Computed values

YF3 (yttrium trifluoride) (Cmcm, #63) | r2SCAN | density ρ: 5.07 g/cm³ [expt.: YF3 (orthorhombic YF3 type, Pnma): density 5.069 g/cm³ (X-ray density, X-ray diffraction)]
Y3Ni2Ge3Si (P-62m, #189) | r2SCAN | density ρ: 6.10 g/cm³ | energy above the convex hull of competing phases: 43 meV/atom | atomization energy per atom: 5.05 eV atom⁻¹ | N(EF): 0.35 per eV per atom
Mn2BeAl (P4/mmm, #123) | r2SCAN | ΔHf: -0.18 eV atom⁻¹
CsSnI3 (cesium tin triiodide) (Pnma, #62) | r2SCAN | magnetization M: 0.00 μB/atom